[r2SCAN meta-GGA] AgBO2 (space group Cc, no. 9), (010) face, terminated by Ag over O, from the bulk band edges: ionization potential (IP) = 4.99 eV
[r²SCAN with HSE06 band edges] CaSrNF (space group R3m, no. 160), Li_Sr center (remark: further charges may be stable): emission FWHM at 300 K for electron capture in charge state 0 = 0.46 eV
[r2SCAN meta-GGA] PdSeO4 (space group C2/c, no. 15), (11-1) face, terminated by SeO2 over O: surface energy = 0.49 J/m^2
[r2SCAN meta-GGA] AlNbRu2 (space group Fm-3m, no. 225), (110) face, terminated by AlNbRu2 over AlNbRu2: outward displacement of the outermost Ru atoms relative to the slab centre = -0.13 Å, outward displacement of the outermost Nb atoms relative to the slab centre = -0.02 Å, outward displacement of the outermost Al atoms relative to the slab centre = 0.09 Å
[r2SCAN meta-GGA] ordered Hg0.5Zn0.5S (space group Pmc21, no. 26), (010) face, terminated by HgS over Zn: surface energy = 0.26 J/m^2
[r2SCAN meta-GGA] AlV3C2 (space group P63/mmc, no. 194), (10-10) face, terminated by 0.5 Al (out of VAl) over V (out of VC), C (out of VC), VAl0.5 (out of VAl) and VC: outward displacement of the outermost Al atoms relative to the slab centre = -0.18 Å
[HSE06 hybrid DFT] Zn4O(AsO4)2 (space group P21/c), interstitial H: trap level Et − Ev (+/0) = 3.77 eV, trap depth Ec − Et (+/0) = 0.04 eV
[r2SCAN meta-GGA] CsSrF3 (space group Pm-3m), (100) surface, ending in SrF2 over CsF, from the bulk band edges: ionization potential (IP) = 6.65 eV
[r²SCAN+rVV10 with HSE06 band edges] orthorhombic AgCsCl2, vanadium at the Ag position: trap level Et − Ev (2+/+) = 0.92 eV, trap depth Ec − Et (2+/+) = 2.87 eV, trap level Et − Ev (+/0) = 3.03 eV, trap depth Ec − Et (+/0) = 0.76 eV
[r²SCAN+rVV10] Mn0.75Cd0.25Se (space group F-43m, no. 216), random mixed crystal: average Cd–Se nearest-neighbor distance = 2.63 Å, average Mn–Se nearest-neighbor distance = 2.52 Å
[r2SCAN meta-GGA] CrP4 (space group C2/c, no. 15), (110) face, terminated by half a layer of P over P: surface energy = 0.97 J/m^2
[r²SCAN with HSE06 band edges] CdCu2SiSe2S2 (space group C2, no. 5), S_Se center, growth conditions giving the lowest defect formation energy: midgap formation energy = 0.06 eV
[HSE06 hybrid DFT] rutile GeO2, Ni_i diffusion, doubly positive, unpaired electrons: 2 (remark: By the program's test, r2SCAN's top is a crossing of two electronic states, and not a smooth saddle): [0 0 1] migration barrier = 1.09 eV
[r²SCAN+rVV10] NpHg2RbBr8 (space group P-1, no. 2): saturation magnetisation μ_0M_s = 0.11 T
[DD-RSH-CAM] TaBiBa2O6 (space group C2/m, no. 12), Sn_Bi center (remark: The perfect crystal gains by a distortion that a defect or a carrier set off in another calculation, so it is probably unstable at 0 K, and these numbers are for the undistorted form): trap level Et − Ev (+/-) = 3.00 eV, trap depth Ec − Et (+/-) = 1.23 eV
[r²SCAN with HSE06 band edges] wurtzite BeTe (space group P63mc), Te vacancy, in the growth that favours it most (remark: further charges may be stable): midgap formation energy = 3.90 eV